First-principles data

formula  symmetry  case  theory  result
Pd7Cu  I4/mmm  constrained to the Ag7Cu lattice  LDA (VWN)  density of states within about 0.2 eV of the Fermi level 1.806 states/eV per atom
LaTi2BiO6  I4mm  -  WC  density of states within about 0.2 eV of the Fermi level 0.448 states/eV per atom; spin polarisation near the Fermi level 39.26 %; largest spin moment on one atom 0.427 μB